{"compound": "Mo1 O8 Pb2 W1", "space_group": "I4̄, no. 82", "method": "r²SCAN", "remark": "doubtful: it includes the strain energy of another functional's geometry", "formation energy per atom [eV atom⁻¹]": -2.1}
{"compound": "Co1 Fe1(010) surface", "space_group": "Cmme, no. 67", "system": "4.0 Å slab", "method": "GGA-PBE", "surface formation energy [J/m2]": 2.2}
{"compound": "ordered Ge₁.₅Si₁.₅N₄", "space_group": "P6̄, no. 174", "system": "C replacing N (C_N) (next to 3 Si), 1 out of 16", "method": "HSE06@PBE", "calculated largest energy gap near the Fermi level [eV]": 1.905, "calculated energy separation between the highest filled and lowest empty states [eV]": 1.905, "total spin magnetic moment of the cell [Bohr magnetons]": 1, "largest local spin magnetic moment μ_spin [Bohr magnetons]": 0.231}
{"compound": "rhombohedral Sb", "space_group": "R3̄m, no. 166", "method": "r²SCAN", "electronic DOS in a window of about ±0.4 eV centered on the Fermi energy [states/eV per atom]": 0.204}
{"compound": "alpha-SnO", "space_group": "P4/nmm", "system": "sheet, 3 layers", "method": "r2SCAN+rVV10", "electron affinity [eV]": 3.8, "expt.": "SnO (P4/nmm): electron affinity = 3.8 eV (printed film about 4 nm thick, UPS)"}
{"compound": "ordered Na₀.₆₂₅Li₀.₃₇₅F", "space_group": "I4/mmm, no. 139", "method": "GGA-PBE", "hole effective mass (harmonic mean over directions) [m₀]": 2.424}
{"compound": "H4 K2 Pt1(100) surface", "space_group": "I4/mmm, no. 139", "system": "8.5 Å slab", "method": "LDA", "ionization energy [eV]": 5.0}
{"compound": "Al3 Co4 Fe1", "space_group": "Im3̄m, no. 229", "system": "neutral Al-on-Co antisite defect (Al_Co), 32 atoms per supercell, pure elements as reference", "method": "MACE-MPA-0 (machine-learned potential)", "defect formation enthalpy ΔHf [eV]": 1.1}